Q: What does r²SCAN+U give for cubic Sr2FeAlO6 (space group Fm-3m, cubic)?
A: The ρ_calc is 5.44 g/cm^3, the ΔE vs. competing phases is 58 meV atom⁻¹ and the N(EF) is 0.06 per eV per atom.

Task: estimate the HSE06 result for monoclinic KScSn2S6 (space group C2/m, monoclinic).
Answer: calculated band-gap energy 2.44 eV

Task: estimate the HSE06 result for tetragonal Na3Nb(O2)4 (space group I-42m, tetragonal).
Answer: calculated band-gap energy 4.58 eV

Task: estimate the r2SCAN result for hexagonal SrRh3Cu2 (space group P6/mmm, hexagonal).
Answer: ρ_calc 8.69 g/cm^3, cohesive energy Ec 4.43 eV per atom and N(EF) 0.58 per eV per atom